Calculated properties

At the PBE0-D3(BJ)//ωB97X-D3(BJ) level, the gas-phase dissociative electron attachment e⁻ + SiMe3(OAc) → SiMe3⁻ + OAc (remark: not checked against measurements) shows a thermochemical threshold at 0 K of 4.25 eV.
At the r²SCAN-D4//ωB97X-D3(BJ) level, the gas-phase dissociative electron attachment e⁻ + ZnCp → Zn + Cp⁻ (remark: not checked against measurements) shows a thermochemical threshold at 0 K of -0.92 eV.